First-principles data

Within PET-MAD-S 1.6 (machine-learned potential), a v_Si^{0} center in Ge11Si (R3) (48-atom cell, Si-rich growth conditions) is found to have an E_f of 2.4 eV. A Fe_Nb^{0} center (site 1 of 5) in Nb14WFe (P4/mmm) (32-atom supercell, referenced to the pure elements) was studied in MACE-MPA-0 (machine-learned potential), where its E_f equals 0.3 eV. A neutral Al-on-Sb antisite (next to 1 Al and 3 Ga) in Ga5Al3As6Sb2 (Pm) (32-atom cell, from the pure elements) was studied in r²SCAN-L (remark: doubtful: it includes the strain energy of another functional's geometry), where its E_f equals 1.7 eV. A v_O^{0} center (next to 1 Ge, 1 Hf and 1 Si) in Hf2GeSiO8 (Cmmm) (24-atom supercell, referenced to the pure elements) was studied in DFT-PBEsol, where its E_f equals 3.8 eV. Within rSCAN, a Se_Ge^{0} center (site 5 of 5) in SnGe5Se3Te3 (Cm) (36-atom supercell, referenced to the pure elements) (remark: doubtful: it includes the strain energy of another functional's geometry) is found to have an E_f of 0.9 eV. Within r²SCAN+SOC, a B_Ru^{0} center in Mg3Ru3Ga2B (P-62m) (27-atom supercell, referenced to the pure elements) is found to have an E_f of 1.3 eV. A v_Hf^{0} center in Hf4N5 (I4/m) (36-atom cell, N-rich growth conditions) was studied in DFT-HSE06 (remark: doubtful: it includes the strain energy of another functional's geometry), where its E_f equals -0.1 eV. Within DFT-HSE06, a neutral Zn vacancy (site 5 of 5) in Cd3Zn5Se8 (Pmm2) (32-atom cell, from the pure elements) (remark: doubtful: it includes the strain energy of another functional's geometry) is found to have an E_f of 4.3 eV.